Computed values

Task: estimate the HSE06 ΔSCF on r²SCAN geometries result for a Ga atom (with a share of the trapped electrons; neighbours O at 1.87, 1.89 and 2.10 Å; nearest metal Ga at 2.55 Å; 1.47 Å from the defect) at an O vacancy (charge 0; the missing O was bonded to 2 Ga and 1 Zn; nearest metals Ga at 1.5 Å, Ga at 1.7 Å, Ga at 3.5 Å, Ga at 3.6 Å and Zn at 3.6 Å) in amorphous gallium zinc oxide with an atomic Ga:Zn ratio of 1:1 (remark: not checked against measurements; a learned potential made the glass; includes a lasting rearrangement of the glass).
Answer: Ga 2p core-level binding energy shift relative to the Ga average in the defect-free film 0.14 eV